{"compound": "[Zn(NO₃)₃(H₂O)₃]⁻ dissolved in water", "system": "octahedral, singlet, ligand bound by 3 O; ligand, in any protonation state: nitrate", "method": "ωB97M-V/SMD//B3LYP-D4 with no outer waters", "Wiberg bond order from Zn to the ligand's O": 0.10, "Wiberg bond order from Zn to water": 0.12}